Computed values

With HSE, we obtain for interstitial Cl in B-Ta2O5 [C2/c] (remark: a lower state may be missing; the host's gap is unsure; this method missed its lab check) a trap level E_t − E_v (-/+) of 2.77 eV and a trap depth E_c − E_t (-/+) of 1.99 eV.
Calculations on gaseous IrOF⁻ (doublet, anion of: fluorooxoiridium) with r2SCAN-D4//ωB97X-D3(BJ) yield a ΔE_elec (quartet − doublet) of 0.33 eV.
With r²SCAN, we obtain for a Wᵢ center in wurtzite GaN [No. 186] (total magnetic moment 0 μB for q = +4 and 1 μB for q = +3, metastable configuration at q = +4) (remark: this method missed its lab check) a trap level E_t − E_v (3+/4+) of 0.36 eV and a trap depth E_c − E_t (3+/4+) of 2.00 eV.
Calculations on an O atom (bonded to 2 In and 2 Zn; 2.59 Å from the defect) at interstitial H (charge -1; as H on metal; nearest metals Zn at 1.6 Å, Zn at 2.0 Å, Ga at 2.5 Å, In at 3.2 Å and In at 3.2 Å) in amorphous InGaZnO_x (In/Ga/Zn molar ratio 4/2/3) with LAK on r2SCAN geometries (remark: such values missed their lab check; a learned potential made the glass; usually not the lowest form at this charge; the sign means little, as η is near 1) yield a ¹⁷O C_Q of -1.73 MHz.
With ωB97M-V//ωB97X-D3(BJ), we obtain for WOF⁻ formation by gas-phase elimination of atomic O from WO₂F⁻ (remark: not checked against measurements; a ground state's spin is unsure) an energy change on dissociation at 0 K of 7.71 eV.
Calculations on an In atom (bonded to 6 O; 3.59 Å from the defect) at interstitial H (charge -1; as H on metal; nearest metals Zn at 1.6 Å, In at 1.8 Å, Ga at 2.5 Å, Zn at 3.0 Å and In at 3.2 Å) in amorphous InGaZnO₄ quenched at 270 K/ps with r²SCAN (remark: such values missed their lab check, which had only other elements; a learned potential made the glass; usually not the lowest form at this charge) yield a ¹¹⁵In C_Q of -250 MHz and an electric field gradient asymmetry parameter of 0.30.
With harmonic transition-state theory on RPBE//rev-vdW-DF2, we obtain for the step with initial state cyclo[C(C(C)(CH₃))CHCHC(CH₂)CHCH]* and final state cyclo[C(C(C)(CH₃))CHCC(CH₂)CHCH]* + H* on Ru (0001) a log10 k_fwd (s⁻¹) at 200 °C of 4.3, a log10 k_fwd (s⁻¹) at 300 °C of 5.8, a log10 k_fwd (s⁻¹) at 400 °C of 6.9 and a log₁₀(k_−1/s⁻¹), reverse step, per site with θ = 1 for each reacting adsorbate, T = 300 °C of 8.1.
Calculations on CH₃O adsorbed on Co(0001) (A = 0.85 nm²) with rev-vdW-DF2 (remark: a forced packing, past saturation) yield a WF at 11.8 per nm² of 3.40 eV and an average Bader charge per adsorbate at a coverage of 11.8 nm⁻² of -0.55 e.
Calculations on the etch step (*Si)2(*SiBr)SiBr + HF(g) → (*Si)2(*SiBr)SiF + HBr(g) (HF replacing Br) on Si(100)-(2×1), with one Br on each dimer atom (1.18 nm² cell) with transition-state theory on HSE06-D3(BJ)//r2SCAN+rVV10 with a ωB97M-V cluster correction (remark: r2SCAN+rVV10 missed its lab check on barriers) yield a log10 of the reaction rate per free site in s⁻¹ from the gas phase at 1 Torr and 25 °C of -15.1, a log10 of the reaction rate per free site in s⁻¹ from the gas phase at 1 Torr and 250 °C of -7.4, a log10 of the reaction rate per free site in s⁻¹ from the gas phase at 1 Torr and 600 °C of -3.2 and a log₁₀ of the surface reaction rate constant k (s⁻¹) from the adsorbed state at 25 °C of -7.2.
Calculations on an Au(C) center in 4H-SiC (4H, hex. C site, net charge +1, 1E+20 defects/cc, 300 K, relaxation-time approx., excl. free-carrier scattering) with PBEsol (partly with r2SCAN force constants) + T-matrix and Boltzmann transport (remark: the same calculation in r2SCAN missed its lab check on dopants that give free carriers; the defect's scattering is probably a little low; from a small supercell, whose images affect the defect strongly) yield a frequency below which phonons carry 50% of the heat of 5.9 THz and a phonon mean free path Λ corresponding to a normalized cumulative thermal conductivity of 50% of 63 nm.
With r²SCAN, we obtain for a Cuᵢ center in monoclinic HfO₂ (in the q = +1 charge state) a Bader charge on a single O atom at 1.9 Å from the defect centre of -1.27 e, a mean Bader charge on 2 O atoms at 2.0 Å from the defect centre of -1.32 e, a Bader charge on a single O atom at 2.4 Å from the defect centre of -1.37 e, a Bader charge on a single O atom at 2.5 Å from the defect centre of -1.30 e, a Bader charge on a single O atom at 2.6 Å from the defect centre of -1.31 e and a Bader charge on a single Hf atom at 2.6 Å from the defect centre of 2.60 e.
With r2SCAN-D4//ωB97X-D3(BJ), we obtain for the gas-phase dissociative electron attachment e⁻ + TaF5(PMe3) → TaF4(PMe3)⁻ (as loosely held pieces) + F (remark: not checked against measurements) a thermochemical threshold at 0 K of 5.39 eV.
Calculations on acetylacetone (enol) adsorbed on OH- and NH-terminated β-Si₃N₄(0001) (6.0 OH/nm², 6.0 NH/nm²) (supercell area of 1.50 nm²) with transition-state theory on ωB97M-V//r2SCAN+rVV10 (remark: not checked against measurements; the slab has a lower form) yield an activation energy for molecular desorption from the Arrhenius equation at 250 °C of 0.73 eV, a 150 °C rate constant for desorption as the intact molecule, as log10(k/s⁻¹) of 8.4, a 250 °C rate constant for desorption as the intact molecule, as log10(k/s⁻¹) of 10.1, a 350 °C rate constant for desorption as the intact molecule, as log10(k/s⁻¹) of 11.2 and a 450 °C rate constant for desorption as the intact molecule, as log10(k/s⁻¹) of 12.0.
Calculations on an In atom (bonded to 6 O at 2.08 to 2.27 Å) in amorphous InGaZnO_x (In/Ga/Zn molar ratio 3/1/1) (melt-quench model no. 1, without defects) with LAK on r2SCAN geometries (remark: such values missed their lab check, which had only other elements; a learned potential made the glass) yield a ¹¹⁵In C_Q of 101 MHz.
With GGA-PBEsol, we obtain for interstitial H in alpha-Al2O3 [R-3c] (charge +1) a shortest H–O interatomic distance of 1.03 angstrom, a bond-stretching force constant k between H and its nearest O neighbor of 26.7 eV/Å², an interatomic distance r_H–O (2nd nearest O) of 1.65 angstrom, a bond-stretching force constant between hydrogen and its 2nd closest oxygen atom of -2.2 eV/Å², a shortest H–Al interatomic distance of 2.01 angstrom and a bond-stretching force constant k between H and its nearest Al neighbor of 3.7 eV/Å².
Calculations on an O atom (bonded to 1 In, 1 Ga and 2 Zn; to 1 Ga and 2 Zn without the defect; 3.37 Å from the defect) at interstitial H (charge -1; as a hydroxyl; nearest metals Zn at 2.3 Å, Ga at 2.4 Å, Ga at 2.4 Å, In at 2.8 Å and In at 2.9 Å) in amorphous InGaZnO_x (In/Ga/Zn molar ratio 2/2/1) with LAK on r2SCAN geometries (remark: such values missed their lab check; a learned potential made the glass; it may ionize in a larger cell; metals trap two of the electrons, and in HSE06 such forms are almost never as stable as charge +1) yield a ¹⁷O C_Q of 2.55 MHz.
Calculations on a C atom (in C2H6HfO2; bonded to 3 H and O; 0.9 Å above the adsorbate-free surface's top heavy atom) of the adsorbed product of the step O-H* + O-Hf(OMe)3* → (O)2Hf(OMe)2* + MeOH (earlier: Hf(OMe)4 monomer binds at O-H and loses OMe as MeOH) on a-SiO₂ (4.1 OH/nm²) (at a coverage of 0.69/nm²) with HSE06 ΔSCF on r2SCAN+rVV10 geometries (remark: not checked against measurements; one small patch, and a learned potential made the glass; the surface is metastable, as it has a lower form; the product may have lower forms) yield an E_b(C 1s) − E_b(1s of C bonded to 3 H and O in gaseous Hf(OMe)4) of 0.60 eV.
Calculations on the recoil ejection of GeCl from the surface of (2×1)-reconstructed Si₀.₅Ge₀.₅(100) surface with every dimer atom capped by a single Cl (kick along the outward normal to the group GeCl as a whole, which has 2 Ge-Ge and 1 Ge-Si bonds to the surface and whose Ge lies 2.05 Å below the highest atom, 1.22 nm² cell at 0 K, one trajectory after a recoil of 7.011 eV) with r2SCAN molecular dynamics yield an increase in potential energy at t = 171.98 fs of 5.40 eV and an increase in potential energy at t = 215.7 fs of 5.48 eV.
Calculations on the Al(C₂H₅)₂Br adsorbate on the Al/Sc-terminated Al₃Sc(111) facet with rev-vdW-DF2 (remark: this method missed its lab check; some starts fell apart, so it may be short-lived) yield an adsorption energy ΔE_ads (exothermic negative) of -1.73 eV and a ΔE_form (ref. Al(s), HBr(g), CH₄(g), H₂(g)) of 0.00 eV.
Calculations on Zr on Ta's site in amorphous Ta2N (mean over sites) with r²SCAN (remark: not checked against measurements; a learned potential made the glass) yield a substitution energy relative to bulk Zr and bulk Ta of -0.56 eV.
With rev-vdW-DF2, we obtain for an ordered monolayer of the phosphonic acid C6H6F9O3P (R-PO(OH)2 → RPO3H* + ½ H2, R = 1H,1H,2H,2H-perfluorohexyl) on bare Cu(111) surface (areal density 2.6 nm⁻², 1-molecule supercell) (remark: this kind of calculation missed its lab check; such tilts were far too large) an inclination of the molecular tails to the surface normal of 45 °.
Calculations on an isolated neutral Xe–Tl atom pair (b = 0 trajectory on the lowest electronic state found, as a function of relative translational energy) with scalar-relativistic Hartree-Fock (remark: not checked against measurements) yield a closest-approach distance at 300 eV of 1.061 angstrom, a closest-approach distance at 1000 eV of 0.792 angstrom and a closest-approach distance at 3000 eV of 0.579 angstrom.
Calculations on the cleavage of the Al–O bond by aqueous HF₂⁻ in the Al(OH)F(H₂O)-OAl(OH)₂(H₂O) cluster model of Al₂O₃ (3 additional explicit H₂O, etchant at 1 mol L⁻¹, path starting with binding of the new group at the metal center) with ωB97M-V/C-PCM//B3LYP-D4 (remark: this method missed its lab check; includes the metal's uptake of water; the metal may hold too few waters; forms with a further bridge, which can be much lower, were left out) yield a Gibbs free energy of the product complex relative to the separated reactants at 25 °C of -66.1 kJ mol⁻¹.
Calculations on the reaction Ir(EtCp)(chd)* → Ir(cyclo[C(CHCH3)CHCHCHCH])(chd)* + H* on Ir(111) precovered with 7.4 O per nm² (1.61 nm² cell, chd: 1,3-cyclohexadiene) with r2SCAN+rVV10//rev-vdW-DF2 (remark: the same calculation in rev-vdW-DF2 missed its lab check on clean surfaces' barriers; the barrier may be too high, as the path starts above the reactants' lowest state; any barrier to entering the layer is left out) yield an apparent activation energy relative to the gas-phase reactant of -0.54 eV.
With binary-encounter-Bethe (BEB) theory on Hartree-Fock orbitals with an ωB97M-V threshold, we obtain for gaseous MoO2Cl(NMe2) (name: chloro(dimethylamido)dioxomolybdenum) (remark: not checked against measurements; Hartree-Fock's electronic state may differ from DFT's) a total electron impact ionisation cross-section at 70 eV of 15.7 Å², a total electron impact ionisation cross-section at 100 eV of 15.8 Å², a total electron impact ionisation cross-section at 200 eV of 13.1 Å², a total electron impact ionisation cross-section at 500 eV of 7.98 Å² and a total electron impact ionisation cross-section at 1000 eV of 4.91 Å².
With r2SCAN ΔSCF on HSE06 geometries, we obtain for a Si atom (bonded to 4 O at 1.59 to 1.62 Å; 6.0 Å into the amorphous SiO2 from the interface) in a stack of nitrided Si(110)/SiO₂ stack (remark: atoms' shifts narrowly missed their lab check; one small model of the interface; the frozen core made Si's shifts 12% too large in test molecules; includes this model's interface dipole) a Si 2p BE shift (reference: mean Si⁰ peak position inside the Si layer) of 3.96 eV.
With LDA on r2SCAN+rVV10 geometries, we obtain for a free-standing (001) film of 6 cation layers cut from polar orthorhombic (Pca21) HfO2 (polar axis c, 1×2 cell, with 2 × (OH⁻ added on the positive face and H⁺ added on the negative face), doped with 2 Lu for Hf and 1 O vacancy per 52 Å² cell, dopants in the middle layers) (remark: not checked against measurements; sensitive to the arrangement of H; its sign can depend on which middle layer the dopants took) a Δ[E_vac(+P face) − E_vac(−P face)] on doping of -1.40 eV.
Calculations on the gas-phase reaction YCp2(NHtBu) → YCp2 + NHtBu with ωB97M-V//PBE0-D3(BJ) (remark: not checked against measurements) yield a BDE_298 of 393.2 kJ mol⁻¹, a reaction Gibbs free energy at 298 K and 1 bar of 334 kJ mol⁻¹, a reaction Gibbs free energy at 500 K and 1 bar of 292 kJ mol⁻¹ and a reaction Gibbs free energy at 700 K and 1 bar of 250 kJ mol⁻¹.
Calculations on ring-opening reaction of cyclo[CCCCCH(O)CH]* to adsorbed CCHCH(O)CCC over Mo(110) with rev-vdW-DF2 yield a stretched C–C distance of the dissociating bond in the transition state of 1.86 angstrom, a ν‡ (magnitude of the imaginary frequency, fixed slab) of 398 1/cm, a Q_ads^TS (Bader, net) of -3.00 e and a ZPVE correction to the forward barrier height of -0.08 eV.
Calculations on gaseous NbBr5 in the saturated vapor over solid Nb2Br10 (P1̄ molecular crystal with 1 formula unit in the primitive unit cell) with rev-vdW-DF2 (remark: this method missed its lab check on differences between like compounds; melting and decomposition are ignored; this functional's sublimation energies depend on the pseudopotentials) yield a mol. frac. at temp. where VP is 1 Torr of 1.
With r2SCAN-D4/SMD//B3LYP-D4, we obtain for the aqueous cleavage of the Si-O bond of Si(OH)2-O in the ring Si(OH)2O(Si(OH)2O) (a cluster model of strained SiO2) by HF2⁻ (1 M etchant, 3 more waters treated explicitly, associative channel) (remark: this method missed its lab check; the change with temperature is unreliable) a log10(k_Eyring/s⁻¹) per bond at 80 °C with 1 mol/L etchant of 10.0.
Calculations on a freestanding (100)-oriented rutile TiO₂ (P42/mnm) film 6 cation layers thick (bare slab subjected to a biaxial strain of +2%) with r2SCAN+rVV10 (remark: not checked against measurements; the k-mesh can miss a band edge) yield an E_vac − E_VBM averaged over both surfaces of 7.81 eV, an E_vac − E_CBM averaged over both faces of 5.24 eV and a computed energy band gap (counting any surface states) of 2.58 eV.